Computed values

According to optB88-vdW, a neutral Zr antisite on the Sr site (Zr_Sr) in cubic BaNbO6SrZr (space group #216) (40-atom host supercell, chemical potentials taken from the elemental phases) (remark: doubtful: it includes the strain energy of another functional's geometry) has an E_f of 5.61 eV.

According to r²SCAN, a neutral Mg vacancy (V_Mg) in rhombohedral H3LiMg (space group #161) (70-atom host supercell, chemical potentials taken from the elemental phases) (remark: doubtful: it includes the strain energy of another functional's geometry) has an E_f of 6.77 eV.

At the GGA-PBEsol level, a neutral N vacancy (V_N) (next to 1 Mo and 3 Ta) in trigonal Mo2N4TaW (space group #156) (32-atom host supercell, chemical potentials taken from the elemental phases) shows an E_f of 1.92 eV.

According to GGA-PBEsol, a neutral F vacancy (V_F) in cubic CaF2 (space group #225) (24-atom supercell, Ca-rich conditions) has an E_f of 0.69 eV.

At the revTPSS level, a neutral O vacancy (next to 1 Sb) in Na2LiSbO4 (space group P-6m2) (under -1% of biaxial strain in the (0001) plane (on the ordered crystal's own axes), 32-atom cell, from the pure elements) (remark: doubtful: it includes the strain energy of another functional's geometry) shows an E_f of 1.21 eV.

According to PET-MAD-S 1.6 (machine-learned potential), a neutral S antisite on the Se site (S_Se) in Janus PtSSe (27-atom host supercell, chemical potentials taken from the elemental phases) (remark: doubtful: it includes the strain energy of another functional's geometry) has an E_f of -0.13 eV.

At the vdW-DF-cx level, a neutral Se interstitial in PbSnSe2 (space group R-3m) (28-atom cell, from the pure elements) (remark: doubtful: it includes the strain energy of another functional's geometry) shows an E_f of 2.66 eV.

According to GGA-PBE, a neutral Hf interstitial in HfMoC (space group Pnma) (24-atom cell, from the pure elements) (remark: doubtful) has an E_f of 6.49 eV.

According to PBE+D3(BJ), a neutral S vacancy (site 4 of 4) in SnSSe (space group P3m1) (36-atom cell, from the pure elements) has an E_f of 1.50 eV.

According to DFT-LDA, a neutral Sn antisite on the Ge site (Sn_Ge) (site 5 of 9) in trigonal Ge9Si2Sn (space group #156) (36-atom host supercell, chemical potentials taken from the elemental phases) (remark: doubtful: it includes the strain energy of another functional's geometry) has an E_f of 0.13 eV.

According to WC, a neutral Ga antisite on the P site (Ga_P) (site 3 of 4) in rhombohedral Al2Ga3InP6 (space group #146) (24-atom host supercell, chemical potentials taken from the elemental phases) (remark: doubtful: it includes the strain energy of another functional's geometry) has an E_f of 2.61 eV.

According to SevenNet-0 (machine-learned potential), a neutral Pt-on-Se antisite (next to 2 Pt and 1 Sn) in SnPtS2Se2 (space group Pm) (24-atom cell, from the pure elements) (remark: doubtful: it includes the strain energy of another functional's geometry) has an E_f of 1.70 eV.

At the DFT-LDA level, a neutral Si-on-Ge antisite in Si4GeC3 (space group P-43m) (32-atom cell, from the pure elements) (remark: doubtful: it includes the strain energy of another functional's geometry) shows an E_f of -0.22 eV.

According to r2SCAN+D3(BJ), a neutral Sb antisite on the Cd site (Sb_Cd) in a sheet of Cd2PS6Sb (30-atom host supercell, chemical potentials taken from the elemental phases) (remark: doubtful: it includes the strain energy of another functional's geometry) has an E_f of 2.19 eV.

At the rSCAN level, a neutral Pb vacancy (V_Pb) (site 2 of 2) in monoclinic I8MgPb3 (space group #10) (24-atom host supercell, chemical potentials taken from the elemental phases) (remark: doubtful: it includes the strain energy of another functional's geometry) shows an E_f of 3.58 eV.

At the GGA-PBE level, a neutral Pb vacancy (site 1 of 2) in CsTlPb2F6 (space group R3) (30-atom cell, from the pure elements) (remark: doubtful) shows an E_f of 4.18 eV.

According to MACE-MPA-0 (machine-learned potential), a neutral K vacancy (V_K) in rhombohedral KO3Pd2 (space group #166) (24-atom host supercell, chemical potentials taken from the elemental phases) has an E_f of 2.55 eV.

At the SevenNet-l3i5+D3(BJ) (machine-learned potential) level, a neutral Cu antisite on the Ge site (Cu_Ge) in tetragonal CuGeInS4 (space group #82) (35-atom host supercell, chemical potentials taken from the elemental phases) shows an E_f of 2.17 eV.

At the GGA-PBE level, a neutral Cd antisite on the Hg site (Cd_Hg) in tetragonal CdHgS4Sn (space group #82) (35-atom host supercell, chemical potentials taken from the elemental phases) shows an E_f of -1.03 eV.

At the GGA-PBEsol level, a neutral Si interstitial (Si_i) in 6R-CaSi2 (24-atom supercell, Si-rich conditions) shows an E_f of 1.87 eV.

At the SevenNet-0 (machine-learned potential) level, a neutral F vacancy (V_F) in rutile F2Mg (24-atom supercell, F-rich conditions) shows an E_f of 5.14 eV.

According to DFT-LDA, a neutral Ta vacancy (V_Ta) (next to 6 Si, 2 Ta and 4 W) in orthorhombic Si4Ta2TiW (space group #25) (32-atom host supercell, chemical potentials taken from the elemental phases) (remark: doubtful: it includes the strain energy of another functional's geometry) has an E_f of 2.67 eV.

At the rev-vdW-DF2 level, a neutral Os vacancy (V_Os) in pyrite-type OsSe2 (24-atom supercell, Os-rich conditions) (remark: doubtful: it includes the strain energy of another functional's geometry) shows an E_f of 1.29 eV.

At the GGA-PBEsol level, a neutral S antisite on the Nb site (S_Nb) in orthorhombic NbPS (space group #71) (30-atom host supercell, chemical potentials taken from the elemental phases) (remark: doubtful: it includes the strain energy of another functional's geometry) shows an E_f of 4.12 eV.